DFT results

According to PET-OMat-S (machine-learned potential), a (110)-oriented CsCl-type iron rhodium surface (4.2 Å film) has a surface energy of 1.85 J/m².
At the r2SCAN level, a (100)-oriented SrCaTi₂O₆ surface (I4̄2m) (5.4 Å film) shows a surface energy of 1.00 J/m².
According to PET-OMat-S (machine-learned potential), a (001)-oriented FePtSi₂ surface (P2₁) (4.7 Å film) has a surface energy of 0.94 J/m².
According to PBEsol, a (112̄0)-oriented In₂NP surface (P3m1) (7.6 Å film) has a surface energy of 0.47 J/m².
According to PET-OMat-S (machine-learned potential), a (112̄0)-oriented Ga₃AlP₂As₂ surface (R3m) (9.8 Å film) has a surface energy of 0.67 J/m².
According to PBE, a (110)-oriented cubic palladium diselenide surface (4.4 Å film) has a surface energy of 0.50 J/m².
According to PBE+D3(BJ), a (112̄0)-oriented rhombohedral perovskite LAO surface (10.7 Å film) (remark: doubtful: it includes the strain energy of another functional's geometry) has a surface energy of 1.68 J/m².
At the PET-OMat-S (machine-learned potential) level, a (010)-oriented FeCoB surface (Ima2) (5.0 Å film) shows a surface energy of 3.18 J/m².
At the MACE-MPA-0 (machine-learned potential) level, a (010)-oriented ordered Hf₀.₅Ti₀.₅O₂ surface (P2₁/m) (5.5 Å film) shows a surface energy of 0.87 J/m².
At the WC level, a (010)-oriented tantala surface (Cmmm) (13.0 Å film) (remark: doubtful: it includes the strain energy of another functional's geometry) shows a surface energy of 0.78 J/m².
According to PBE, the (110) surface of zinc-blende GaN (F-43m) (9.6 Å film) has a surface energy of 1.70 J/m².
At the PBEsol level, a (010)-oriented BaSrF₂I₂ surface (P2₁/m) (9.1 Å film) shows a surface energy of 0.30 J/m².